Computed values

When KLuHgTe3 (R3m) is calculated with r²SCAN, the theoretical density is 6.29 g/cm³, the energy above the convex hull of competing phases is 34 meV per atom and the energy of cohesion is 3.16 eV atom⁻¹. When CsTiF4 (#53) is calculated with r2SCAN+U, the theoretical density is 4.03 g/cm³ and the energy above the convex hull of competing phases is 10 meV per atom.